{"compound": "HgMgP4Si2", "space_group": "I-4", "system": "temperature: 900, phases: crystal", "method": "DFT-r2SCAN", "AIMD crystal volume at 900 K [Å3/atom]": 21.41}
{"compound": "CrB-type BMo(111) surface", "method": "r²SCAN+rVV10", "surface energy σ [J m⁻²]": 3.0}